According to DFT-r2SCAN, SrMgPt [Pnma] has a K0 of 57 GPa.
At the r2SCAN+rVV10 level, Al2Mg3Se6 [R3] shows a K0 of 37 GPa.
At the DFT-r2SCAN level, Pt3Fe5 [Cmmm] shows a K0 of 201 GPa.
At the r2SCAN+rVV10 level, La2Ba2Se5 [Cmcm] shows a K0 of 46 GPa.
According to DFT-r2SCAN, Ir3Pu4Li [I4/mcm] has a K0 of 97 GPa.
According to r2SCAN+rVV10, Fe2La5B6 [R-3m] has a K0 of 64 GPa.
At the DFT-r2SCAN level, AuScSi [P-6m2] shows a K0 of 125 GPa.
At the DFT-r2SCAN level, Cd4Au4K5 [I4/m] shows a K0 of 22 GPa.
At the DFT-r2SCAN level, AgOF [P21/c] shows a K0 of 65 GPa.
According to r2SCAN+rVV10, LiHgI3 [Cmc21] has a K0 of 15 GPa.
At the DFT-r2SCAN level, La2SnSe [R-3m] shows a K0 of 54 GPa.
According to DFT-r2SCAN, VZrAs [Pnma] has a K0 of 141 GPa.
At the DFT-r2SCAN level, Mg2Nb2O7 [C2/m] shows a K0 of 110 GPa.
According to r2SCAN+rVV10, Bi4GaIn3 [P-43m] has a K0 of 23 GPa.
According to DFT-r2SCAN, D024 Pt3Hf [P63/mmc] has a K0 of 251 GPa.
According to DFT-r2SCAN, Ti4NiSb2 [I4/mcm] has a K0 of 97 GPa.